Crystal	Symmetry	System	Method	Result
Sr4PbS5	I4/mmm	-	WC	conduction-band effective mass 0.21 m0
Ti₂NiAu	P4mm, no. 99	-2.4% biaxial strain parallel to (100)	HSEsol	calculated band gap Eg 0.00 eV